compound; case; functional; remark; Bader net charge on the adsorbed molecule or its fragments [e]; VL shift upon adsorption [eV]; adsorbate spin magnetic moment from Hirshfeld partitioning (absolute value) [Bohr magnetons]
Ta(NtBu)(NEt2)3 adsorbed on fluorinated rutile TiO2(110), with 5.2 terminal F and 5.2 bridging F per nm²; intact molecule, surface coverage 0.65 nm^-2; r2SCAN+rVV10; "the gap nearly closes, so it's sensitive to the cell and method; the surface is metastable, as it has a lower form"; 1.01; -2.03; 0.96